Calculated properties

formula & space group & system & method & result \\
\hline
hexagonal Ti$_{2}$Si & P$\bar{6}$2m, hexagonal & (11$\bar{2}$1) surface & the study of adsorption in BEEF-vdW (on RPBE's structures) & BEEF-vdW ensemble uncertainty in the O adsorption energy 0.32 eV \\
C15 CaIr2 & Fd-3m & (111) surface & the study of adsorption in BEEF-vdW (on RPBE's structures) & BEEF-vdW ensemble uncertainty in the O adsorption energy 0.19 eV; σ(E$_{ads}$) of CO from the BEEF-vdW ensemble 0.11 eV; BEEF-vdW ensemble spread of the difference between the O* and CO* binding energies 0.22 eV \\
tetragonal TcCo$_{5}$Al$_{4}$ & P4/mmm, tetragonal & (105) surface & the study of adsorption in BEEF-vdW (on RPBE's structures) & BEEF-vdW ensemble uncertainty in the O adsorption energy 0.23 eV \\
La5PdSe4 & I4/mmm & (001) surface & the study of adsorption in BEEF-vdW (on RPBE's structures) & BEEF-vdW ensemble uncertainty in the O adsorption energy 0.41 eV; σ(E$_{ads}$) of CO from the BEEF-vdW ensemble 0.17 eV; BEEF-vdW ensemble spread of the difference between the O* and CO* binding energies 0.30 eV \\
orthorhombic Rh$_{2}$Ge & Pnma, orthorhombic & (210) surface, slab: large & the study of adsorption in BEEF-vdW (on RPBE's structures) & BEEF-vdW ensemble uncertainty in the O adsorption energy 0.24 eV; σ(E$_{ads}$) of OH from the BEEF-vdW ensemble 0.27 eV; BEEF-vdW ensemble spread of the difference between the O* and OH* binding energies 0.14 eV \\
tetragonal ZrVN & P4/nmm, tetragonal & (001) surface, slab: large & the study of adsorption in BEEF-vdW (on RPBE's structures) & BEEF-vdW ensemble uncertainty in the O adsorption energy 0.37 eV \\
orthorhombic ScHf$_{2}$Sb & Cmcm, orthorhombic & (010) surface & the study of adsorption in BEEF-vdW (on RPBE's structures) & BEEF-vdW ensemble uncertainty in the O adsorption energy 0.37 eV \\
cubic Co$_{2}$AlSi & Fm$\bar{3}$m, cubic & (110) surface & the study of adsorption in BEEF-vdW (on RPBE's structures) & BEEF-vdW ensemble uncertainty in the O adsorption energy 0.29 eV \\
L12 ScPt3 & Pm-3m & (111) surface & the study of adsorption in BEEF-vdW (on RPBE's structures) & BEEF-vdW ensemble uncertainty in the O adsorption energy 0.19 eV; σ(E$_{ads}$) of CO from the BEEF-vdW ensemble 0.29 eV; BEEF-vdW ensemble spread of the difference between the O* and CO* binding energies 0.39 eV \\
Sc5Zr4N10 & C2/m & (010) surface & the study of adsorption in BEEF-vdW (on RPBE's structures) & BEEF-vdW ensemble uncertainty in the O adsorption energy 0.42 eV \\
beta-ZrSi & Cmcm, orthorhombic & (111) surface, slab: large & the study of adsorption in BEEF-vdW (on RPBE's structures) & BEEF-vdW ensemble uncertainty in the O adsorption energy 0.28 eV; σ(E$_{ads}$) of OH from the BEEF-vdW ensemble 0.23 eV; BEEF-vdW ensemble spread of the difference between the O* and OH* binding energies 0.16 eV \\
cubic Laves phase YAl$_{2}$ & - & (311) surface & the study of adsorption in BEEF-vdW (on RPBE's structures) & BEEF-vdW ensemble uncertainty in the O adsorption energy 0.42 eV \\